Simulation summary

## Ba₂Zn₂P₂O (No. 12)
r²SCAN shifted to the HSE06 gap results
calculated onset above band gap: 0.55 eV
onset of direct absorption at 10 per μm: 2.81 eV
direct absorption at 589 nm: 0.46 per μm
efficiency of an ideal solar cell 0.5 μm thick by direct absorption: 15.2 %